DFT results

r2SCAN+rVV10 run on a-SiN:H ([H] = 20 at.%, cell composition Si₄₄N₆₂H₂₆), reaction Si-N + HF → Si-F + H-N of one molecule with one Si-N bond, search over bonds of this kind, lowest result (remark: this method missed its lab check on reaction energies; the glass is a bond-switching model) finished: ΔE_rxn (vs. free molecule + empty glass, negative = favourable) = -1.98 eV